Simulation summary

When a surface Co atom (bonded to 9 Co, and to Si of the adsorbate; level with the adsorbate-free surface's top heavy atom) beside reacted SiMe3(NHSiMe3) (split into C5H16NSi2 (on Co) and CH3 (on Co)) on bare Co(0001) (coverage 0.68 per nm²) is calculated with PBEsol ΔSCF on r²SCAN+rVV10 geometries (remark: its lab check passed, but had no case like this; its calibration, in a metal, may not carry over; other products may be lower; about the mean of a spin-split line), the E_B(Co 2p3/2) (E_F = 0, calibrated to one experimental line) is 778.28 eV.